First-principles data

With PET-OMat-S (machine-learned potential), we obtain for YLu$_{3}$S$_{4}$Te$_{2}$ (space group C2) a bulk elastic modulus of 47 GPa.
Calculations on V$_\text{Zr}^{0}$ in ZrTa$_{2}$WC$_{4}$ (space group I-4m2) (32-atom cell, from the pure elements) with r²SCAN yield an E$_{f}$ of 4.1 eV.
Calculations on Sb$_\text{Te}$ (site 3 of 4) in Mg$_{3}$Zn$_{5}$Se$_{4}$Te$_{4}$ (space group Pm) (1 in 8) with PBEsol (remark: doubtful) yield a substitution energy of 1.7 eV.
With r2SCAN+D3(BJ)-ATM, we obtain for Ta$_\text{Sn}$ in Hf$_{2}$SnGeO$_{8}$ (space group Pm) (1 in 4) a total magnetic moment per cell of 0.926 μ_B and a largest local spin magnetic moment μ$_{spin}$ of 0.365 μ_B.
Calculations on Co$_{6}$BGe$_{2}$ (space group P-62m) with r2SCAN+rVV10 yield a density of states within about 0.4 eV of the Fermi energy of 0.811 states/eV per atom, a DOS spin polarization near E$_{F}$ of -71.32 % and a largest local spin magnetic moment μ$_{spin}$ of 1.351 μ_B.
Calculations on Cr$_\text{Nb}$ in TaNbW$_{2}$ (space group P4/mmm) (1 in 8) with HSE06 yield a density of states within about 0.4 eV of the Fermi energy of 0.617 states/eV per atom.
Calculations on an isolated sheet of WSnS$_{2}$Te$_{2}$ (space group Cm) (2 layers) with optB88-vdW yield a density of states within about 0.2 eV of the Fermi energy of 0.390 states/eV per atom.
With r²SCAN, we obtain for Ba2Mg3Ag (space group R-3m) a density of states within about 0.4 eV of the Fermi energy of 0.823 states/eV per atom.